Calculated properties

r2SCAN+rVV10 predicts that the band of the Si-O stretch of OH bonded to Si (mixed with the bend of OH bonded to Si; motion of the slab's own bonds; the lower in wavenumber of 2 such; 2 modes per cell) at the reacting site before the step O-SiMe3* + ZrCp(NMe2)3 → O-Zr(C5H5)(NMe2)2* + SiMe3(NMe2) (earlier: SiMe3(NMe2) binds at O-H and loses NMe2 as HNMe2) on α-cristobalite SiO2(101) slab bearing 4.9 single silanols (≡Si-OH) per square nanometer of surface (cell area 1.6 nm²) has an average bond length for the stretching mode of 1.631 Å, a Cartesian force constant of the bonded pair projected onto the bond axis of 26.1 eV/Å² and a share of the assigned vibration in the band of 55 %.